Simulation summary

compound & symmetry & system & theory & remark & result \\
\hline
Si$_2$N$_2$O & #36 & vacancy on the oxygen sublattice (V$_\text{O}$), total magnetic moment 1 μB for q = +1 and 0 μB for q = 0 & DD-r²SCAN & one charge is never the lowest (negative U); such barriers missed their lab check, and real ones can be far lower & Marcus barrier for valence-band hole capture by the 0 charge state 0.01 eV \\
bare Cu(111) & - & reaction Hf(NMe2)4 → Hf(NMe2)3* + NMe2* (Hf(NMe2)4 = tetrakis(dimethylamido)hafnium) at a full inhibitor layer of 1-octanethiol (bound by OctSH → C8H17S* + ½ H2; 6.1 per nm²), less one molecule per cell,, 1.48 nm² cell & optB88-vdW//r²SCAN+rVV10 & not checked against measurements; a surface atom is drawn up, over an unknown barrier; from a constrained structure, not a true saddle; the inhibitors move aside, over an unknown barrier & TS energy relative to separated reactants 6.13 eV; energy barrier with respect to the adsorbed state 6.95 eV \\
formation of the IrF$_3$⁺/F⁻ ion pair in electron collisions with free IrF$_4$ molecules & - & - & ωB97M-V//ωB97X-D3(BJ) & not checked against measurements; includes a large, rough spin-orbit shift; a ground state's spin is unsure & thermodynamic threshold (T = 0 K) 11.27 eV \\
a-HfO$_2$ (6.7 OH/nm²) & - & bis(ethylcyclopentadienyl)ruthenium adsorbed on a full inhibitor layer of aniline (bound by aniline + OH* → C6H6N* + H2O; 4.2 per nm²), less one molecule per cell,, 1.19 nm² supercell, gas pressure 10 Pa & transition-state theory on rev-vdW-DF2//r²SCAN+rVV10 & not checked against measurements; one patch of a glass that a learned potential made; with estimated vibrations & log10 of the equilibrium fractional coverage by the intact molecule at 250 °C, ignoring reactions -8.6 \\
Ag$_3$BO$_3$ & #155 & r2SCAN-relaxed structure & PBEsol & the lattice has imaginary phonons at 295 K in one or more functionals & ρλ along the a axis at constant λ 88.7 ×10⁻¹⁶ Ω m²; ρλ along the c axis at constant λ 70.8 ×10⁻¹⁶ Ω m²; resistivity × mean free path (constant MFP, based on direction-averaged conductivity) 81.8 ×10⁻¹⁶ Ω m² \\
bare a-InGaZnO$_4$ surface & - & C atom (in C4H10Al; bonded to 3 H and C; C-C 1.54 Å) of reacted AlEt3 (split into C4H10Al (on O) and C2H5 (on Ga)), surface coverage 0.86 nm⁻² & HSE06 ΔSCF on r²SCAN+rVV10 geometries & its lab check passed, but had no case like this; one small patch, and a learned potential made the glass; other products may be lower & C 1s core ionization energy (relative to the vacuum level of the surface with no adsorbate, calibrated using one experimental peak) 290.32 eV \\
gaseous CHFI & - & name: fluoroiodomethyl radical & ωB97X-D3(BJ) & - & harmonic vibrational wavenumber (mode 1 of 6, in increasing order) 298 cm^-1; harmonic vibrational wavenumber (mode 2 of 6, in increasing order) 578 cm^-1; harmonic vibrational wavenumber (mode 3 of 6, in increasing order) 697 cm^-1; harmonic vibrational wavenumber (mode 4 of 6, in increasing order) 1191 cm^-1; harmonic vibrational wavenumber (mode 5 of 6, in increasing order) 1292 cm^-1; harmonic vibrational wavenumber (mode 6 of 6, in increasing order) 3191 cm^-1 \\
gas-phase silylation reaction RuF5 + Si2H6 → Ru(SiH3)F4 + SiH3F & - & - & ωB97M-V//ωB97X-D3(BJ) & not checked against measurements; spin-contaminated; a species has a lower, rearranged form; a species is a high-lying doublet, not what would really form & enthalpy of reaction at 298 K -251.1 kJ mol⁻¹; Gibbs free energy of the products relative to the reactants at 100 °C and 1 bar -257.2 kJ mol⁻¹; Gibbs free energy of the products relative to the reactants at 200 °C and 1 bar -258.1 kJ mol⁻¹; Gibbs free energy of the products relative to the reactants at 300 °C and 1 bar -258.9 kJ mol⁻¹; Gibbs free energy of the products relative to the reactants at 400 °C and 1 bar -259.5 kJ mol⁻¹ \\
amorphous In-Ga-Zn-O (In:Ga:Zn = 3:1:2) & - & In atom (bonded to 6 O at 2.13 to 2.56 Å), non-defective cell, melt-quench realization 3 & r²SCAN with semicore states & such values missed their lab check, which had only other elements; a learned potential made the glass & ¹¹⁵In NMR quadrupolar coupling parameter C_Q 196 MHz \\
a-Al$_2$O$_3$/a-SiO$_2$ stack & - & Al atom (bonded to 3 O at 1.73 to 1.88 Å; 1.6 Å from the defect's centre; 1.1 Å into the amorphous Al2O3 from the interface) at an O vacancy (charge 0; 1.2 Å into the amorphous Al2O3 from the interface) in a stack & HSE06 ΔSCF & atoms' shifts narrowly missed their lab check; one small model of the interface; the frozen core made Al's shifts 12% off in test molecules & Al 2p chemical shift relative to the same atom in the absence of the defect -1.21 eV \\
Pca2₁ Hf$_{0.5}$Zr$_{0.5}$O$_2$ with 12.5% B on cation sites, compensated by vacancies on 3.12% of O sites & - & fully relaxed, one Hf$_{14}$Zr$_{14}$B$_4$O$_{62}$ special quasirandom structure (SQS), single-domain, x_1 along the long axis and x_3 along P, with P referenced to fluorite & r²SCAN+rVV10 & - & clamped-ion contribution to the piezoelectric constant e33 0.45 C/m²; internal-strain contribution to the piezoelectric constant e33 -1.40 C/m²; clamped-ion component C33 of the elastic tensor 457 GPa \\
third transition state in the aqueous oxidation of the Ge-Si bond of Ge(SiH3)(OH)2-SiH3 (a cluster model of SiGe) by H2O2 & - & 1 further explicit water, etchant at 1 mol/L, multistep oxidation; at this point: Ge-O forms, O-O breaks and 2 H transfers & B3LYP-D4/C-PCM & - & r(Ge–Si_leaving) 4.810 Å; magnitude of the imaginary vibrational frequency 303 cm^-1; internuclear distance of the nascent Ge–O bond 2.579 Å; angle of the bond being formed to the leaving-group bond 21 ° \\
decomposition of chemisorbed or physisorbed CH$_3$OH to surface-bound CH$_3$O and H on Al/Ir-terminated IrAl(110) & - & - & rev-vdW-DF2 & - & O–H distance in the transition state, breaking bond 1.35 Å; ν‡ (magnitude of the imaginary frequency, fixed slab) 1002 cm^-1; q$_{Bader}$(ads) at the TS -0.46 e; zero-point vibrational energy correction to the forward reaction barrier -0.19 eV \\
diamond cubic Si & #227 & copper at a substitutional site (Cu$_\text{Si}$) & DD-RSH-CAM & this method missed its lab check on levels & emission linewidth at 300 K for hole capture by the -1 charge state 0.24 eV \\
4H-SiC & P63mc & Au on Si's site, 4H polytype, hexagonal (h) Si site, neutral, 3 unpaired electrons, averaged over directions & HSE06 (partly with r²SCAN force constants) + T-matrix and Boltzmann transport & the same calculation in r2SCAN missed its lab check; leaves out scattering by the defect's spin or reorientation; from a small supercell, whose images affect the defect strongly & defect concentration for a 10% reduction in lattice thermal conductivity at 300 K 1.7e+18 cm^-3; defect concentration for a 50% reduction in lattice thermal conductivity at 300 K 3.2e+19 cm^-3 \\
amorphous In-Ga-Zn oxide (In:Ga:Zn = 1:1:2) & - & O atom (neighbours Ga at 1.85 Å (which has 3 O), Zn at 2.00 Å (4 O), Zn at 2.12 Å (5 O), In at 2.26 Å (6 O); 3.03 Å from the defect) at an O vacancy (charge +1; the missing O was bonded to 2 In, 1 Ga and 1 Zn; nearest metals Ga at 1.9 Å, In at 2.1 Å, Zn at 2.5 Å, In at 2.7 Å and Ga at 3.0 Å) & r²SCAN & not checked against measurements; a learned potential made the glass; this form is never the stable one in HSE06 & Fermi contact coupling A$_{iso}$ of ¹⁷O -38.8 MHz; smallest-magnitude ¹⁷O A-tensor principal component -30.4 MHz; principal ¹⁷O hyperfine coupling constant of intermediate magnitude -30.5 MHz; ¹⁷O hyperfine coupling A$_{zz}$ (largest-magnitude principal value) -55.5 MHz \\
baddeleyite (ZrO$_2$) & - & rhodium replacing zirconium (Rh$_\text{Zr}$), total magnetic moment 1 μB for q = 0 and 0 μB for q = -1 & DD-r²SCAN & the host also self-traps holes; such values missed their lab check & emission linewidth at 0 K for hole capture by the -1 charge state 0.50 eV \\
C interstitial within a freestanding 2H-MoSe$_2$ monolayer & - & - & dielectric-dependent range-separated hybrid r²SCAN & - & favoured charge state q for E$_F$ in the middle of the gap 0.00 e; highest accessible stable charge state q 1 e; lowest accessible stable charge state q 0.00 e \\
gaseous CoCp2 & - & - & r²SCAN-D4//PBE0-D3(BJ) & a ground state's spin is unsure & energy of the quartet relative to the doublet 54.7 kJ/mol \\
P at the Σ5 (001) twist grain boundary in bcc Mo & - & one solute atom per 0.99 nm² & r²SCAN & only its sign was checked against measurements & solute-induced change in the work of separation per solute atom in the Rice-Wang model, lowest-energy site on either fracture surface (negative = embrittling) -2.03 eV; solute-induced change in work of separation, with the solute at its most stable site on either fracture surface -0.33 J m⁻² \\
reaction Cu(hfac)2* → Cu(CF3C(O)CC(CF3)O)(hfac)* + H* on Al-terminated θ-CuAl2(001) precovered with 2.7 CH3 per nm² & - & 1.83 nm² cell, hfac: hexafluoroacetylacetonate & rev-vdW-DF2 & this method missed its lab check on clean surfaces' barriers; the surface itself rearranges; it may split as it lands; the barrier may be too high, as the path starts above the reactants' lowest state & intrinsic activation energy of the surface step, from the adsorbed reactant 2.61 eV \\
the reaction cyclo[C(CHCH3)CHCHCHCH]* → cyclo[C(CHCH3)CCHCHCH]* + H* on Ni/Si-terminated NiSi(111) & - & - & optB88-vdW//rev-vdW-DF2 & the same calculation in rev-vdW-DF2 missed its lab check; the surface itself rearranges & intrinsic activation energy of the surface step, from the adsorbed reactant 1.83 eV; transition-state energy referenced to the vapor-phase reactant -0.52 eV \\
amorphous In-Ga-Zn oxide (In:Ga:Zn = 3:1:1) & - & O atom (bonded to 2 In and 2 Ga; to 1 In and 2 Ga without the defect; 3.44 Å from the defect) at an O vacancy (charge +2; the missing O was bonded to 2 In and 2 Zn; nearest metals Zn at 2.2 Å, In at 2.4 Å, In at 2.5 Å, Zn at 2.7 Å and Ga at 3.4 Å) & HSE06 on r²SCAN geometries & such values missed their lab check; a learned potential made the glass & ¹⁷O quadrupolar coupling constant C_Q 2.67 MHz \\
In-doped layered hexagonal GaN (33.3% of cation sites, layers held flat) & - & epitaxially strained to the (0001) plane of the wurtzite phase at +2% biaxial strain, single Ga$_{32}$In$_{16}$N$_{48}$ SQS & r²SCAN+rVV10 & - & average QTAIM atomic charge of Ga 1.68 e; average QTAIM atomic charge of In 1.63 e; average QTAIM atomic charge of N -1.66 e \\